the monoclinic β polymorph of Ga$_2$O$_3$ (C2/m) with Ga-site Ta doping (site fraction 4.17%, dopant density 1.6×10²¹/cm³) (periodic supercell, dopant charge state q = 0, site next to 6 O, undoped r2SCAN cell parameters, site point group m, SOC not included) was studied in HSE06 on r²SCAN geometries (remark: not checked against measurements), where its mean energy of the majority-spin Ta d level in the conduction band above the valence band edge equals 6.01 eV, its minimum energy of the spin-majority Ta d level in the CB, measured from the valence band maximum equals 5.94 eV, its top of the spin-majority Ta d-derived band in the CB, measured from the VBM equals 6.09 eV, its occupation of the majority-spin Ta d level in the conduction band equals 0.0 % and its localization on Ta of the majority-spin Ta d level in the CB equals 73 %.